Calculations on V<sub>Cu</sub><sup>×</sup> (site 2 of 2) in Au<sub>2</sub>Cu (space group P-62m) (supercell size: 27 atoms) with DFT-LDA yield a density of states within about 0.4 eV of the Fermi level of 0.308 states/eV per atom.

With GGA-PBEsol, we obtain for Hf substituting for Zr in Sc4ZrRh5 (space group P4/mmm) (1 in 4) a density of states within about 0.4 eV of the Fermi level of 0.567 states/eV per atom.

With r²SCAN, we obtain for SrMoF<sub>6</sub> (space group R-3) (remark: doubtful: the cells may differ in a second way, such as a distortion that only some of them made, so their differences needn't come from the stated change) a density of states within about 0.4 eV of the Fermi level of 0.460 states/eV per atom.

With DFT-LDA, we obtain for V<sub>Se</sub><sup>×</sup> in Ta<sub>3</sub>WS<sub>6</sub>Se<sub>2</sub> (space group Imm2) (supercell size: 24 atoms) a density of states within about 0.4 eV of the Fermi level of 0.358 states/eV per atom.

Calculations on As<sub>Ge</sub> (9-fold site) in Sc<sub>3</sub>Pd<sub>2</sub>Ge<sub>4</sub> (space group C2/m) (substituted fraction x = 1/12) with HSE yield a density of states within about 0.4 eV of the Fermi level of 0.254 states/eV per atom.

Calculations on Ta<sub>5</sub>Si<sub>3</sub> (space group Fmmm) with DFT-LDA yield a density of states within about 0.4 eV of the Fermi level of 0.364 states/eV per atom.

With GGA-PBEsol, we obtain for SnGe<sub>4</sub>Si<sub>9</sub> (space group R3m) a density of states within about 0.4 eV of the Fermi level of 0.101 states/eV per atom.

Calculations on Mn<sub>6</sub>AlGa<sub>2</sub>B<sub>6</sub> (space group C2/m) with GGA-PBEsol yield a density of states within about 0.4 eV of the Fermi level of 0.630 states/eV per atom, a spin polarisation near the Fermi level of 15.08 %, a largest spin moment on one atom of 0.395 μB and an energy of mixing from Mn2AlB2 and Mn2GaB2 in the Cmmm structure of -0.651 meV/atom.

Calculations on VPt<sub>12</sub>Au<sub>3</sub> (space group P4/mmm) with TASK yield a density of states within about 0.4 eV of the Fermi level of 0.982 states/eV per atom.

With r²SCAN, we obtain for ordered YCu<sub>2</sub>Ga<sub>0.5</sub>Al<sub>1.5</sub> (space group P-4m2) a density of states within about 0.4 eV of the Fermi level of 0.449 states/eV per atom.

With r²SCAN, we obtain for Pt<sub>Sc</sub><sup>×</sup> in ScPtZn (space group Cmcm) (supercell size: 36 atoms) a density of states within about 0.4 eV of the Fermi level of 0.469 states/eV per atom.

With HSE, we obtain for MnCoPd<sub>6</sub> (space group P4/mmm) a density of states within about 0.4 eV of the Fermi level of 0.501 states/eV per atom, a spin polarisation near the Fermi level of -49.31 % and a largest spin moment on one atom of 4.422 μB.

Calculations on a neutral Au vacancy (next to 12 Au) in Au4Cu (space group I4/mmm) (25-atom cell) with HSE yield a density of states within about 0.4 eV of the Fermi level of 0.218 states/eV per atom.

With r²SCAN, we obtain for Sr3CaPt2Pd (space group R3m) a density of states within about 0.4 eV of the Fermi level of 0.316 states/eV per atom, a shear modulus (Hill average) of 20.76 GPa, a Young's modulus (Hill average) of 54.40 GPa, an energy of mixing from Ca4Pt2Pd and Sr4Pt2Pd in the R-3m structure of 18.61 meV/atom, a Poisson's ratio (Hill average) of 0.310 and a longitudinal speed of sound in a polycrystal of 3.294 km/s.

With GGA-PBEsol, we obtain for Sn<sub>Al</sub> in V<sub>2</sub>Ir<sub>3</sub>Al (space group P4/mmm) (substituted fraction x = 1/4) a density of states within about 0.4 eV of the Fermi level of 0.792 states/eV per atom.

With r²SCAN, we obtain for a neutral Te-on-Sc antisite in ScTeS (space group Cmcm) (36-atom cell) a density of states within about 0.4 eV of the Fermi level of 0.217 states/eV per atom.